First-principles data

## NbWV2S8 (space group P-6m2), spins alternating (0001) planes
DFT (LDA) results
magnetization M: 0.00 μB/atom

## Co (space group Fm-3m), spins alternating (111) planes
PW91 results
magnetization M: 0.00 μB/atom
expt.: Co (fcc, Fm-3m): saturation moment per atom 1.7 μB (bulk phase value)

## hexagonal WNbCo6 intermetallic (space group P-6m2, hexagonal)
WC results
magnetization M: 0.00 μB/atom

## orthorhombic manganese arsenide MnAs (space group Pnma, orthorhombic), under biaxial strain of -1.5% in the (001) plane
DFT (PBEsol) results
magnetization M: 0.78 μB/atom
expt.: unstrained MnAs (NiAs type, P63/mmc): saturation moment per atom 1.7 μB (extrapolated to 0 K, magnetization)

## VCuBr2F (space group P2/m), at 5 GPa
PBEsol+U results
magnetization M: 0.60 μB/atom

## orthorhombic lanthanum yttrium iron oxide LaYFe2O6 (space group Pmc21, orthorhombic)
PBE+U results
magnetization M: 0.00 μB/atom

## monoclinic magnesium cobalt oxide Mg3Co5O8 (space group Pm, monoclinic)
DFT (PBE) results
remark: not the ground state
magnetization M: 0.94 μB/atom

## trigonal platinum molybdenum rhenium sulfide PtMo2ReS8 (space group P3m1, trigonal)
DFT (PBE) results
magnetization M: 0.00 μB/atom

## hexagonal iron tantalum selenide FeTaSe4 (space group P-6m2, hexagonal)
DFT (LDA) results
magnetization M: 0.26 μB/atom

## cubic PbSrFeBiO6 (space group F-43m, cubic)
DFT (PBEsol) results
remark: not the ground state
magnetization M: 0.29 μB/atom

## orthorhombic iron cobalt nickel boride FeCo2NiB2 (space group Fmm2, orthorhombic), under biaxial strain of -3% in the (100) plane
TPSS results
magnetization M: 0.72 μB/atom

## cubic CoTi intermetallic (space group Pm-3m, cubic)
DFT (PBE) results
remark: doubtful
magnetization M: 0.44 μB/atom

## beta-NiMn
WC results
magnetization M: 2.15 μB/atom

## monoclinic copper niobium oxide Cu2Nb2O7 (space group C2, monoclinic)
DFT (PBE) results
magnetization M: 0.00 μB/atom

## hexagonal Co2Pd2SiGe (space group P-6m2, hexagonal)
DFT (PBE) results
remark: not the ground state
magnetization M: 0.38 μB/atom

## cubic manganese telluride MnTe (space group Fm-3m, cubic)
DFT (PBE) results
remark: not the ground state
magnetization M: 2.15 μB/atom